Computed values

r2SCAN+D3(BJ) gives YLuGa2Te6 (Cm) a mean nearest-neighbour (NN) distance of lutetium for a coordination number of 6 of 3.010 angstrom and a mean nearest-neighbour (NN) distance of yttrium for a coordination number of 6 of 3.058 angstrom.